At the r2SCAN+rVV10 level, AsCdPSn (R3m) (T = 600 K) shows a force from third-order IFCs as % of that from second-order IFCs at classical thermal displacements of 26, a four-phonon share of heat-carrying phonon scattering in per cent of 36 and an off-diagonal contribution to lattice thermal conductivity in percent of 2. According to r²SCAN, Rb2TiO3 (Cmce) (at 300 K) has a force from third-order IFCs as % of that from second-order IFCs at classical thermal displacements of 18, a four-phonon share of heat-carrying phonon scattering in per cent of 23 and an off-diagonal contribution to lattice thermal conductivity in percent of 21. At the r2SCAN+U level, O6TaTiV2 (P1) (T = 600 K) shows a force from third-order IFCs as % of that from second-order IFCs at classical thermal displacements of 25, a four-phonon share of heat-carrying phonon scattering in per cent of 6 and an off-diagonal contribution to lattice thermal conductivity in percent of 8. At the r²SCAN level, NbPt2 (Immm) (at 600 K) shows a force from third-order IFCs as % of that from second-order IFCs at classical thermal displacements of 21, a four-phonon share of heat-carrying phonon scattering in per cent of 16 and an off-diagonal contribution to lattice thermal conductivity in percent of 2. At the r2SCAN+U level, CrIrO6Sn (P42nm) (T = 300 K) shows a force from third-order IFCs as % of that from second-order IFCs at classical thermal displacements of 13, a four-phonon share of heat-carrying phonon scattering in per cent of 2 and an off-diagonal contribution to lattice thermal conductivity in percent of 1. According to r²SCAN, Ru2SiZr (Fm-3m) (T = 600 K) has a force from third-order IFCs as % of that from second-order IFCs at classical thermal displacements of 14, a four-phonon share of heat-carrying phonon scattering in per cent of 13 and an off-diagonal contribution to lattice thermal conductivity in percent of 3. At the r²SCAN level, AuGeP (C2) (T = 600 K) shows a force from third-order IFCs as % of that from second-order IFCs at classical thermal displacements of 20, a four-phonon share of heat-carrying phonon scattering in per cent of 14 and an off-diagonal contribution to lattice thermal conductivity in percent of 0.00. According to r2SCAN+rVV10, ordered CuGa0.5Al0.5Te2 (I-4) (T = 600 K) has a force from third-order IFCs as % of that from second-order IFCs at classical thermal displacements of 29, a four-phonon share of heat-carrying phonon scattering in per cent of 27 and an off-diagonal contribution to lattice thermal conductivity in percent of 2. At the r2SCAN+rVV10 level, Ge4Te3Se (R3m) (at 300 K) shows a force from third-order IFCs as % of that from second-order IFCs at classical thermal displacements of 24, a four-phonon share of heat-carrying phonon scattering in per cent of 11 and an off-diagonal contribution to lattice thermal conductivity in percent of 7. According to r²SCAN, F12ORb2Zr3 (R-3m) (T = 300 K) has a force from third-order IFCs as % of that from second-order IFCs at classical thermal displacements of 16, a four-phonon share of heat-carrying phonon scattering in per cent of 10 and an off-diagonal contribution to lattice thermal conductivity in percent of 32. According to r²SCAN, GeIn2MgN4 (I-42m) (T = 300 K) has a force from third-order IFCs as % of that from second-order IFCs at classical thermal displacements of 15, a four-phonon share of heat-carrying phonon scattering in per cent of 4 and an off-diagonal contribution to lattice thermal conductivity in percent of 0.00. According to r2SCAN+rVV10, bulk Janus 3R-MoSSe (T = 600 K) has a force from third-order IFCs as % of that from second-order IFCs at classical thermal displacements of 17, a four-phonon share of heat-carrying phonon scattering in per cent of 3 and an off-diagonal contribution to lattice thermal conductivity in percent of 0.00.